Relaxed structures from a DFT study of the reaction SiH3Cl* → SiH3* + Cl* on Si-terminated NiSi2(111) precovered with 7.8 CO per nm²

They can include metastable forms and reference structures, such as a clean host or a free molecule. Learned potentials proposed many of the starting structures, and made any amorphous part.

A slab (C9Ni36O9Si72), relaxed in rev-vdW-DF2 with the first 54 atoms held:
126
Lattice="11.5344 0 0 -5.7672 9.9891 0 0 0 30" pbc="T T F"
Si 0 2.22 6
Si 3.845 2.22 6
Si 7.69 2.22 6
Si -1.922 5.55 6
Si 1.922 5.55 6
Si 5.767 5.55 6
Si -3.845 8.879 6
Si 0 8.879 6
Si 3.845 8.879 6
Ni 1.922 1.11 6.785
Ni 5.767 1.11 6.785
Ni 9.612 1.11 6.785
Ni 0 4.44 6.785
Ni 3.845 4.44 6.785
Ni 7.69 4.44 6.785
Ni -1.922 7.769 6.785
Ni 1.922 7.769 6.785
Ni 5.767 7.769 6.785
Si 0 0 7.57
Si 3.845 0 7.57
Si 7.69 0 7.57
Si -1.922 3.33 7.57
Si 1.922 3.33 7.57
Si 5.767 3.33 7.57
Si -3.845 6.659 7.57
Si 0 6.659 7.57
Si 3.845 6.659 7.57
Si 1.922 1.11 9.139
Si 5.767 1.11 9.139
Si 9.612 1.11 9.139
Si 0 4.44 9.139
Si 3.845 4.44 9.139
Si 7.69 4.44 9.139
Si -1.922 7.769 9.139
Si 1.922 7.769 9.139
Si 5.767 7.769 9.139
Ni 0 0 9.924
Ni 3.845 0 9.924
Ni 7.69 0 9.924
Ni -1.922 3.33 9.924
Ni 1.922 3.33 9.924
Ni 5.767 3.33 9.924
Ni -3.845 6.659 9.924
Ni 0 6.659 9.924
Ni 3.845 6.659 9.924
Si 0 2.22 10.709
Si 3.845 2.22 10.709
Si 7.69 2.22 10.709
Si -1.922 5.55 10.709
Si 1.922 5.55 10.709
Si 5.767 5.55 10.709
Si -3.845 8.879 10.709
Si 0 8.879 10.709
Si 3.845 8.879 10.709
Si -1.878 3.327 12.275
Si 1.941 3.303 12.269
Si 5.797 3.325 12.269
Si 0.03 6.63 12.283
Si 3.873 6.641 12.268
Si -3.795 6.667 12.282
Si -5.749 9.957 12.274
Si -1.867 9.954 12.282
Si 1.933 9.982 12.276
Ni 0.026 2.17 13.039
Ni 3.857 2.202 13.008
Ni 7.735 2.244 13.039
Ni 5.816 5.545 13.049
Ni -1.899 5.548 13.118
Ni 1.963 5.531 13.071
Ni 0.049 8.816 13.141
Ni -3.791 8.892 13.068
Ni 3.824 8.86 13.071
Si 5.795 1.107 13.736
Si 5.799 7.79 13.742
Si 9.627 1.086 13.847
Si 0.038 4.386 13.815
Si 3.9 4.399 13.795
Si 1.973 1.094 13.907
Si 7.718 4.426 13.881
Si 1.99 7.715 13.961
Si -1.911 7.773 13.95
Si 0.072 2.064 15.4
Si 3.903 2.121 15.381
Si 7.791 2.228 15.407
Si 2.038 5.462 15.425
Si 5.868 5.572 15.386
Si -1.842 5.482 15.454
Si 0.168 8.761 15.483
Si 3.851 8.84 15.471
Si -3.71 8.906 15.499
Ni 5.851 1.101 15.977
Ni 5.834 7.843 15.975
Ni 0.07 4.298 16.103
Ni 3.962 4.381 16.074
Ni 9.601 1.05 16.187
Ni 2.012 1.109 16.339
Ni 7.739 4.45 16.302
Ni -1.846 7.733 16.393
Ni 2.074 7.593 16.552
Si 5.818 3.253 16.796
Si 2.021 3.325 16.883
Si 0.095 6.406 16.89
Si 4.178 6.543 16.948
Si 7.625 6.708 16.909
Si -1.74 3.183 16.955
Si 5.773 9.973 16.966
Si 7.654 0.014 17.052
Si -1.227 9.802 17.336
C 2.894 0.641 18.052
C 8.522 4.066 18.099
C -1.177 7.121 18.162
C 2.095 7.505 18.353
C 5.567 3.173 18.623
C 6.685 7.004 18.617
C 0.382 9.878 18.568
C 2.155 3.703 18.694
C 5.127 6.504 18.709
O 2.614 0.802 19.196
O 8.305 4.32 19.233
O -1.433 7.114 19.314
O 2.059 7.441 19.504
O -4.388 7.598 19.553
O 6.218 0.201 19.711
O 5.381 3.117 19.756
O 2.237 3.974 19.808
O 4.662 6.239 19.781
